{"compound": "a-SiOCN (11 at.% H, Si40O40N18C10H14 supercell)", "system": "reaction Si-O + H2O → Si-OH + H-O of one molecule with one Si-O bond, at a representative 1.63 Å Si–O bond, attacked Si coordinated by 2 O, 1 N and 1 C, leaving O by 2 Si, Si–O–Si angle 126°", "method": "rev-vdW-DF2 on r²SCAN+rVV10 geometries", "remark": "barely checked against measurements; the glass is a bond-switching model; probably about 0.2 eV too low, to judge by coupled cluster on molecules; the attacked bond doesn't fully break", "transition-state energy (relative to the free gas and the empty glass) [eV]": 1.32, "activation barrier (from the molecule's lowest state beside the bond) [eV]": 2.05}
{"compound": "gas-phase reaction Al(CH3CH(CH3)O)(CH3)2 + Si(OOH)(OSiH3)3 → Al(OOSi(OSiH3)3)(CH3CH(CH3)O)(CH3) + CH4", "system": "second reactant: a molecular model of a hydroperoxide; surface modeled: silica", "method": "transition-state theory with Eckart tunneling on r²SCAN-D4//ωB97X-D3(BJ)", "remark": "not checked against measurements; another of the model's groups binds in the highest saddle, which may lie too low; overstated, as the saddle lies below the reactants", "log10 of the rate constant in cm³ molecule⁻¹ s⁻¹ (100 °C, high-pressure limit)": -13.8, "log10 of the rate constant in cm³ molecule⁻¹ s⁻¹ (200 °C, high-pressure limit)": -15.0, "log10 of the rate constant in cm³ molecule⁻¹ s⁻¹ (300 °C, high-pressure limit)": -15.6, "log10 of the rate constant in cm³ molecule⁻¹ s⁻¹ (400 °C, high-pressure limit)": -16.1}
{"compound": "dissociation of adsorbed B2 into 2 B adatoms on the Si-terminated NbSi2(10-12) surface", "method": "rev-vdW-DF2", "remark": "the surface itself rearranges; a lower path, on which other bonds change too, may exist", "B-B distance in the transition state (breaking bond) [Å]": 2.38, "magnitude of the transition state's imaginary frequency (rigid slab) [cm-1]": 96, "net Bader charge on the adsorbate in the transition state [e]": -2.19, "zero-point correction to the forward barrier [eV]": -0.05}
{"compound": "amorphous In-Ga-Zn oxide (In:Ga:Zn = 1:1:4)", "system": "O atom (neighbours Ga at 1.86 Å (which has 4 O), Zn at 2.06 Å (5 O), Zn at 2.07 Å (4 O), Zn at 2.08 Å (4 O); 2.87 Å from the defect) at an O vacancy (charge +1; the missing O was bonded to 3 Zn; nearest metals Zn at 1.9 Å, Zn at 1.9 Å, Zn at 2.5 Å, Zn at 3.0 Å and Zn at 3.0 Å)", "method": "HSE06 on r²SCAN geometries", "remark": "not checked against measurements; a learned potential made the glass; it may ionize in a larger cell; this form is never the stable one in HSE06", "isotropic ¹⁷O hyperfine coupling [MHz]": -47.3, "principal ¹⁷O hyperfine value (smallest in size) [MHz]": -41.2, "principal ¹⁷O hyperfine value (middle in size) [MHz]": -41.2, "principal ¹⁷O hyperfine value (largest in size) [MHz]": -59.6}
{"compound": "single V atom on freestanding pristine monolayer 1H-MoTe2", "system": "in its adsorbed configuration", "method": "r²SCAN+rVV10", "Bader charge of V [e]": 0.77, "Hirshfeld moment of V [μB]": 3.37, "net spin moment [μB]": 5, "shortest V-Te distance [Å]": 2.60, "shortest V-Mo distance [Å]": 3.12}
{"compound": "anatase-type TiO2 containing 1 interstitial H and 1 Ti-site Lu for every 8 formula units", "system": "lowest-energy configuration found, relaxed at zero stress, space group Cm, ideal anatase axes a ≤ b, single domain, clamped, 0 K", "method": "DFT (LDA)", "remark": "the same calculation in r2SCAN+rVV10 missed its lab check", "permittivity between fields of ±1 MV/cm (along b)": 55.7, "polarization induced by 1 MV/cm (along b, in the stiffer sense) [μC/cm²]": 4.73, "energy density stored at 1 MV/cm (along b, in the stiffer sense) [J/cm³]": 2.30, "polarization induced by 1 MV/cm (along b, in the softer sense) [μC/cm²]": 4.96, "energy density stored at 1 MV/cm (along b, in the softer sense) [J/cm³]": 2.45}
{"compound": "gas-phase reaction Se(OiPr)2 → Se(OiPr) + OiPr", "method": "ωB97M-V//PBE0-D3(BJ)", "remark": "not checked against measurements", "bond dissociation enthalpy at 298 K [kJ/mol]": 243.2, "Gibbs energy of reaction at 298 K and 1 bar [kJ/mol]": 183, "Gibbs energy of reaction at 500 K and 1 bar [kJ/mol]": 141, "Gibbs energy of reaction at 700 K and 1 bar [kJ/mol]": 99}
{"compound": "Rh/Rh(111), single adatom at a B-type step with alternating Rh and Mn edge atoms", "method": "DFT-PBEsol", "remark": "the adatom is metastable, as it's lower once it enters or rearranges the surface; the added element's arrangement is assumed", "distance to the nearest Rh atom (at the step's foot) [Å]": 2.52, "Bader charge (at the step's foot) [e]": -0.13, "magnitude of its Hirshfeld spin moment (at the step's foot) [μB]": 0.09}